Simulation summary

According to DFT (r2SCAN), BaSn4(PO4)6 (R-3) has a shear elastic modulus of 52.6 GPa, an E of 126 GPa, a Poisson's ratio of 0.19, a crystal density of 4.13 g/cc, a bulk modulus (K) of 63.9 GPa and a universal anisotropic index of 0.53. According to DFT (r2SCAN), Zr3Co2Ru (P4/mmm) has a shear elastic modulus of 73.5 GPa, an E of 190 GPa, a Poisson's ratio of 0.29, a crystal density of 8.11 g/cc, a bulk modulus (K) of 152 GPa and a universal anisotropic index of 0.14. According to DFT (r2SCAN), Mg8ZnIn2 (Immm) has a shear elastic modulus of 19.6 GPa, an E of 51.2 GPa, a Poisson's ratio of 0.31, a crystal density of 3.38 g/cc, a bulk modulus (K) of 43.9 GPa and a universal anisotropic index of 0.99. At the DFT (r2SCAN) level, MgTi<sub>4</sub>Ni<sub>5</sub> intermetallic (P4/mmm, no. 123) shows a shear elastic modulus of 42.2 GPa, an E of 115 GPa, a Poisson's ratio of 0.36, a crystal density of 6.22 g/cc, a bulk modulus (K) of 139 GPa and a universal anisotropic index of 0.50.